triclinic FrFeSn2O6 (#2); r2SCAN; volume: 19 Å^3/atom
rhombohedral CaPbFe2O6 (#155); r²SCAN+rVV10; volume: 11 Å^3/atom
monoclinic ordered In0.75Al0.25P (#6); HSE06; volume: 24 Å^3/atom
orthorhombic SrPtAl (#62); r2SCAN; volume: 23 Å^3/atom
orthorhombic ScMgSi (#63); r2SCAN; volume: 20 Å^3/atom
PtO2 (I41/amd), no spin; r²SCAN+rVV10; volume: 12 Å^3/atom
monoclinic LaPO (#11); r2SCAN; volume: 21 Å^3/atom
Y2MnCoC2 (P42/mnm); r2SCAN; volume: 16 Å^3/atom